Cl substituting for W at the (114)[1-10] symmetric tilt grain boundary in C11b WSi2, substituting for W on the boundary plane, one solute atom per 0.82 nm²
functional: DFT-r2SCAN
remark: not checked against measurements; the solute relaxes over 1 Å off that site
segregation energy from substitutional solution in the WSi2 bulk (negative when the solute is bound): -2.35 eV

substitutional B on Si sites at the WSi2(110)/TiN(111) interface (tetragonal WSi2, Ti-terminated TiN), solute coverage 1 atom per 0.71 nm², 4:9 coincidence cell, 0.2° rotation, TiN strained 1.2% and 0.4%
functional: DFT-r2SCAN
remark: not checked against measurements; an idealized interface, with no sites tried inside the TiN
segregation energy at the most stable site, relative to a substitutional site in bulk WSi2 (negative = favorable segregation): -0.84 eV